{"compound": "Cl in place of Al at the coincident-lattice interface between the Al-terminated (001) face of θ-CuAl₂ and the N-terminated (0001) face of WC-type TaN", "system": "solute on the most open Al site, one per 1.08 nm², 3:15 cell match, 15° rotation, TaN strain 0.1% and -3.7%", "method": "DFT (r2SCAN)", "remark": "not checked against measurements; an idealized interface, with no sites tried inside the TaN; may depend strongly on the coverage", "ΔE_seg from a substitutional site in bulk CuAl₂ (negative = attractive) [eV]": -1.46}